When the step along [010] on the Al-ended (100) surface of NiAl (space group Pm-3m) (unreconstructed, one layer high, from the vicinal (501) surface with terraces 14.3 Å wide, second lowest-energy edge termination in PBEsol at midway chemical potentials, whose least coordinated atom is Al with 6 neighbours, with 0.5 more Al atoms per period than the crystal and its terraces would have) is calculated with PBEsol, the number of missing neighbours per period (within 2.98 Å, beyond the terraces') is 6, the step period is 2.86 Å and the step height is 2.86 Å. We ran PBEsol on the close-packed ledge of type B (triangular microfacet) on the (111) surface, N-terminated, of cubic titanium nitride (TiN) (space group Fm-3m) ((553) vicinal, 11.2 Å terraces, step height 1 layer, no reconstruction, 2nd-lowest-energy edge termination (PBEsol, midpoint μ), min. CN = 2 at N, N excess 0.33 atoms/period vs bulk + terraces) and found that its number of missing neighbours per period (within 2.53 Å, beyond the terraces') is 2, its step period is 2.98 Å and its step height is 2.43 Å.